Within r2SCAN meta-GGA, DyAlCO (space group P63mc) is found to have a shear modulus μ of 108 GPa and a tensile modulus of 267 GPa.
Ni4Fe5 (space group I4/mmm) was studied in r2SCAN meta-GGA, where its shear modulus μ equals 66 GPa and its tensile modulus equals 177 GPa.
Within r2SCAN meta-GGA, Heusler Pd2HfAl (space group Fm-3m) is found to have a shear modulus μ of 22 GPa and a tensile modulus of 63 GPa.
Within r2SCAN+rVV10, Ag2SiTe3 (space group Imm2) is found to have a shear modulus μ of 13 GPa and a tensile modulus of 36 GPa.
Within r2SCAN+rVV10, Ta2Hf3Ge3 (space group P63/mcm) is found to have a shear modulus μ of 71 GPa and a tensile modulus of 186 GPa.
Within r2SCAN meta-GGA, zinc blende CdS (space group F-43m) is found to have a shear modulus μ of 17 GPa and a tensile modulus of 47 GPa. Experimentally, CdS (P63mc) has a Young's modulus of 45 GPa. Experimentally, CdS (hexagonal, P63mc) has a shear modulus of 15 GPa (293 K, polycrystal average from single-crystal data).
Within r2SCAN meta-GGA, rock-salt SrO (space group Fm-3m) is found to have a shear modulus μ of 60 GPa and a tensile modulus of 148 GPa. Measurements on SrO (Fm-3m) find a shear modulus of 58.1 GPa (298 K) and a Young's modulus of 143 GPa (cubic, 293 K, polycrystal average from single-crystal data).
Ti3Sc5N8 (space group R-3m) was studied in r2SCAN meta-GGA, where its shear modulus μ equals 187 GPa and its tensile modulus equals 447 GPa.
BiNaF4 (space group P4/mmm) was studied in r2SCAN meta-GGA, where its shear modulus μ equals 29 GPa and its tensile modulus equals 76 GPa.
Within r2SCAN meta-GGA, BeTe (space group F-43m) is found to have a shear modulus μ of 43 GPa and a tensile modulus of 103 GPa.
ZrHfSc (space group Cmcm) was studied in r2SCAN meta-GGA, where its shear modulus μ equals 47 GPa and its tensile modulus equals 120 GPa.
Within r2SCAN meta-GGA, W7Ti8 (space group P42/mnm) is found to have a shear modulus μ of 67 GPa and a tensile modulus of 182 GPa.
TiCuSiAs (space group P4/nmm) was studied in r2SCAN meta-GGA, where its shear modulus μ equals 77 GPa and its tensile modulus equals 194 GPa.
PbFe2Sc6 (space group Immm) was studied in r2SCAN meta-GGA, where its shear modulus μ equals 37 GPa and its tensile modulus equals 94 GPa.
PdNi2Si (space group Cmcm) was studied in r2SCAN meta-GGA, where its shear modulus μ equals 68 GPa and its tensile modulus equals 182 GPa.
chalcopyrite AlCuTe2 was studied in r2SCAN meta-GGA, where its shear modulus μ equals 27 GPa and its tensile modulus equals 70 GPa.
Cr2Ag2O7 (space group P-1) was studied in r2SCAN+rVV10, where its shear modulus μ equals 18 GPa and its tensile modulus equals 47 GPa.
Within r2SCAN meta-GGA, L12 Al3Hf (space group Pm-3m) is found to have a shear modulus μ of 74 GPa and a tensile modulus of 182 GPa.
Within r2SCAN+rVV10, Ir2CsSb2 (space group I4/mmm) is found to have a shear modulus μ of 34 GPa and a tensile modulus of 83 GPa.
RuSi2 (space group Cmce) was studied in r2SCAN meta-GGA, where its shear modulus μ equals 123 GPa and its tensile modulus equals 306 GPa.
CrB-type TaB was studied in r2SCAN meta-GGA, where its shear modulus μ equals 228 GPa and its tensile modulus equals 547 GPa.
ZnO (space group F-43m) was studied in r2SCAN+rVV10, where its shear modulus μ equals 39 GPa and its tensile modulus equals 108 GPa. In the lab, ZnO (P63mc) shows a shear modulus of 45.6 GPa (ceramic, pore-free). In the lab, ZnO (wurtzite, P63mc) shows a Young's modulus of 124 GPa (Voigt average from measured single-crystal stiffnesses).
Al5Cu2Y (space group Immm) was studied in r2SCAN meta-GGA, where its shear modulus μ equals 67 GPa and its tensile modulus equals 164 GPa.
GaPtSr (space group P213) was studied in r2SCAN meta-GGA, where its shear modulus μ equals 12 GPa and its tensile modulus equals 34 GPa.
Within r2SCAN+rVV10, Ta2NbTe6 (space group C2/m) is found to have a shear modulus μ of 26 GPa and a tensile modulus of 65 GPa.
Within r2SCAN+rVV10, wurtzite CdTe (space group P63mc) is found to have a shear modulus μ of 13 GPa and a tensile modulus of 36 GPa. When CdTe (F-43m) is measured, the shear modulus is 14.2 GPa. When CdTe (zincblende, F-43m) is measured, the Young's modulus is 37 GPa.
MgNi2SbO6 (space group R3) was studied in r2SCAN+rVV10, where its shear modulus μ equals 88 GPa and its tensile modulus equals 227 GPa.
Within r2SCAN meta-GGA, Zn8Pd4Li (space group I4/mmm) is found to have a shear modulus μ of 39 GPa and a tensile modulus of 102 GPa.
Within r2SCAN meta-GGA, Ni6GeSi (space group P4/mmm) is found to have a shear modulus μ of 105 GPa and a tensile modulus of 273 GPa.
Mn6GeSi (space group P4/mmm) was studied in r2SCAN meta-GGA, where its shear modulus μ equals 93 GPa and its tensile modulus equals 227 GPa.
Within r2SCAN meta-GGA, Sc2MoAl3 (space group R-3m) is found to have a shear modulus μ of 77 GPa and a tensile modulus of 188 GPa.
SiTe (space group Cmc21) was studied in r2SCAN+rVV10, where its shear modulus μ equals 19 GPa and its tensile modulus equals 46 GPa.